compound; symmetry; functional; result
Ag(BF4)F; P4/n; r2SCAN+rVV10; compression modulus 44 GPa
In₂Sn₂S₅; P-3m1, no. 164; r2SCAN+rVV10; E_form -0.58 eV per atom
GaAl₂BN₄; Pmn2₁, no. 31; r2SCAN meta-GGA; "mass density 4.23 g/cm3; energy relative to competing phases 153 meV atom⁻¹; atomisation energy per atom 5.59 eV per atom"
Mo3Ge2; Pnma; r2SCAN meta-GGA; E_form 0.02 eV per atom
Ba₂FeN₂; I4/mmm, no. 139; r2SCAN meta-GGA; V/N 21.8 Å^3/atom
FePO₄ (ferric phosphate); P-1, no. 2; r2SCAN+U; "rigidity modulus 35 GPa; modulus of elasticity 91 GPa"
CaBe(CO3)2; C2/c; r2SCAN meta-GGA; "mass density 2.76 g/cm3; energy relative to competing phases 17 meV atom⁻¹; atomisation energy per atom 6.02 eV per atom"
Ag2IrGa; P2/m; r2SCAN meta-GGA; net spin moment 0.00 μB per atom